Calculated properties

compound	symmetry	case	method	result
N<sub>2</sub>S<sub>3</sub>O<sub>2</sub>	C2/c, no. 15	-	TASK	theoretical minimum direct energy gap 1.903 eV
Mg<sub>2</sub>Sc<sub>2</sub>Cu	I4/mmm, no. 139	-	PBEsol+SOC	density of states N(E) averaged over approximately E<sub>F</sub> ± 0.2 eV 0.850 states/eV per atom
MgZrIrCo	F-43m	-	LDA	density of states N(E) averaged over approximately E<sub>F</sub> ± 0.4 eV 0.505 states/eV per atom
CuNiSn<sub>8</sub>	C222, no. 21	-	r2SCAN	theoretical band gap E<sub>g</sub> 0.0 eV
Cu4Fe3Ni	P-4m2	-	SevenNet-l3i5 (machine-learned potential)	lowest optical-branch frequency at the BZ center (negative for an imaginary mode) 122.6 cm⁻¹
ordered Mg<sub>0.4</sub>Hg<sub>0.6</sub>Te	I-4m2, no. 119	biaxially strained by -0.8% in the (001) plane	r2SCAN	hole effective mass m<sub>h</sub>* harmonically averaged over directions 0.174 m_e; strain energy 0.547 meV atom⁻¹; mean in-plane normal stress in the tension-positive convention -0.313 GPa
In<sub>4</sub>GaScN<sub>6</sub>	P3, no. 143	-	r2SCAN	electron effective mass m* 0.17 m_e
Mg<sub>3</sub>HgTeSe<sub>3</sub>	Ima2, no. 46	-	PBEsol+D3(BJ)	electron effective mass m* 0.13 m_e
Mn<sub>7</sub>CuO<sub>8</sub>	P4/mmm, no. 123	lattice parameters set to Mg<sub>7</sub>CuO<sub>8</sub> values	HISS	density of states N(E) averaged over approximately E<sub>F</sub> ± 0.4 eV 0.053 states/eV per atom; spin polarisation in the vicinity of the Fermi level 48.19 %; largest atomic spin magnetic moment 4.362 μ_B
InGa<sub>2</sub>TeSe<sub>2</sub>	P3m1, no. 156	biaxially strained by +2% in the (0001) plane	PET-OMAD-S+D3(BJ) (machine-learned potential)	strain energy 5.767 meV atom⁻¹; mean in-plane normal stress in the tension-positive convention 1.713 GPa
YOs<sub>2</sub>Ge<sub>2</sub>	I4/mmm, no. 139	-	PBEsol+SOC	density of states N(E) averaged over approximately E<sub>F</sub> ± 0.2 eV 0.669 states/eV per atom
GeGaBiSe	P3m1, no. 156	-	LDA	average volume per atom 26 A^3/atom